First-principles data

cubic ScAgZn2 (F-43m) | PBEsol | ΘD (elastic) 263.6 K
monoclinic Y2C3N6 (C2/m) | HISS | ΘD (elastic) 536.7 K
tetragonal Zr3Ni (P4/mmm) | PBEsol | ΘD (elastic) 317.1 K
orthorhombic As2Te2Se (Immm) | LDA | ΘD (elastic) 209.8 K
tetragonal Mg2NbIn (P4/mmm) | PBEsol | ΘD (elastic) 396.5 K
ZnIn4P4S (R3m) | PBEsol | ΘD (elastic) 297.9 K
PtNiB2 (Pmn21) | PBEsol | ΘD (elastic) 360.4 K
tetragonal Ag3Pt (I4/mmm) | PBEsol | ΘD (elastic) 240.0 K
orthorhombic HfPbO4 (Cmmm) | PBEsol | ΘD (elastic) 394.8 K
HfZr2TiN4 (Pmm2) | PBEsol | ΘD (elastic) 653.7 K
orthorhombic Hf3NbCN3 (Pmmm) | PBEsol | ΘD (elastic) 559.1 K
tetragonal Hf2CO (P4/mmm) | HSE06 | ΘD (elastic) 487.5 K
BeCuInSe3 (Cm) | PBEsol | ΘD (elastic) 276.2 K
tetragonal RbK2AgO2 (I4/mmm) | PBEsol | ΘD (elastic) 211.5 K
orthorhombic BaMgS2 (Pnma) | PBEsol | ΘD (elastic) 258.7 K
MgZn2Se3 (P63mc) | PBEsol | ΘD (elastic) 252.0 K